Calculated properties

[TPSS] SrIr2As2 (I4/mmm): average DOS within approximately ±0.2 eV of the Fermi level = 0.423 states/eV per atom